First-principles data

Calculations on a Ga atom (bonded to 5 O; 3.63 Å from the defect) at interstitial H (charge -1; as H on metal; nearest metals Zn at 1.6 Å, Zn at 2.0 Å, Zn at 3.2 Å, Ga at 3.2 Å and Zn at 3.5 Å) in amorphous gallium zinc oxide with an atomic Ga:Zn ratio of 1:1 with HSE06 on r2SCAN geometries (remark: such values missed their lab check; a learned potential made the glass; usually not the lowest form at this charge; the sign means little, as η is near 1) yield a quadrupole coupling C_Q of ⁷¹Ga of -17.0 MHz.
With r²SCAN, we obtain for a Ga atom (bonded to 4 O; 3.88 Å from the defect) at an O vacancy holding one H (charge +1; as H on metal; the missing O was bonded to 2 Ga and 1 Zn; nearest metals Ga at 1.6 Å, Zn at 2.3 Å, Ga at 2.8 Å, Ga at 2.8 Å and Ga at 3.2 Å) in amorphous Ga-Zn oxide (Ga:Zn = 5:1) (remark: such values missed their lab check; a learned potential made the glass; the sign means little, as η is near 1) a quadrupole coupling C_Q of ⁷¹Ga of 12.0 MHz and a field-gradient asymmetry η of 0.94.
Calculations on a Ga atom (bonded to 4 O; 3.03 Å from the defect) at an O vacancy (charge +2; the missing O was bonded to 3 Ga; nearest metals Ga at 2.4 Å, Ga at 2.7 Å, Ga at 2.8 Å, Ga at 3.0 Å and Ga at 3.0 Å) in Ga₂O₃ with an amorphous structure with LAK on r2SCAN geometries (remark: such values missed their lab check; a learned potential made the glass) yield a quadrupole coupling C_Q of ⁷¹Ga of 24.8 MHz.